Calculated properties

With LAK, we obtain for orthorhombic PdAg₂Y₃Si₂Ge (Amm2, No. 38) (remark: doubtful: it includes the strain energy of another functional's geometry) an enthalpy of mixing ΔH_mix from the P6̄2m end members Y₃Ag₃Si₂Ge and Y₃Pd₃Si₂Ge of 1.200 meV per atom.